Calculated properties

Q: What does HISS give for the (101) surface of Nb4WSi3 in I4/mcm (11.2 Å film) (remark: doubtful: it includes the strain energy of another functional's geometry)?
A: The surface energy is 2.56 J/m2.

Task: estimate the r2SCAN result for neutral scandium on the indium site (Sc_In) in Sc4InN3 (scandium indium nitride) in P6_3/mmc (supercell size: 48 atoms).
Answer: density of states within about 0.4 eV of the Fermi level 0.358 states/eV per atom